adsorbate-free Ir(111), band of the skeletal bend at C bonded to three C (mixed with the skeletal bend at CH bonded to two C and Ir; skeletal bend at CH bonded to two C and Pt; one mode per cell) at the reacting site after the step Pt(MeCp)Me3 → Pt(MeCp)Me2* + Me*, cell area 1.0 nm² by r2SCAN+rVV10 (remark: such values missed their lab check in r2SCAN+rVV10; other bonds also changed, which the equation doesn't show; the product may have lower forms) → vibrational frequency in the harmonic approximation 364 cm^-1, harmonic wavenumber ν̃ of the deuterated analogue (D instead of H) 333 cm^-1